First-principles data

Q: What does optB88-vdW//rev-vdW-DF2 give for the dissociation of Ir(acac)2* into Ir(CH3C(O)CHC(CH2)O)(acac)* and H* on the Ir(100) surface (acac: acetylacetonate) (remark: this method puts whole depositions too far uphill)?
A: The reaction energy for separately adsorbed reactants and products is -0.53 eV.

Task: estimate the r²SCAN+rVV10//rev-vdW-DF2 result for the reaction Rh(chd)* → Rh* + chd* on Rh(100) (chd: 1,3-cyclohexadiene) (remark: this method puts whole depositions too far uphill).
Answer: reaction energy for separately adsorbed reactants and products -0.12 eV